Crystal & Symmetry & System & Theory & Remark & DOS within ~0.4 eV of E$_F$ [states/eV per atom] \\
\hline
CuInSn$_2$ & P4/mmm, no. 123 & $\mathrm{Ga_{In}}$ defect, 25% Ga & HISS & doubtful: the k-mesh, or the interpolation on it, may be too coarse & 0.336 \\